We ran HSE06 on r2SCAN geometries on a Zn atom (bonded to 4 O; 3.95 Å from the defect) at an O vacancy (charge 0; the missing O was bonded to 2 Ga and 1 Zn; nearest metals Zn at 1.4 Å, Ga at 1.6 Å, Ga at 2.6 Å, Ga at 3.2 Å and Zn at 3.5 Å) in amorphous phase of InGaZnO₄ (3 K/ps quench) (remark: such values missed their lab check; a learned potential made the glass) and found that its quadrupole coupling C_Q of ⁶⁷Zn is 38.0 MHz.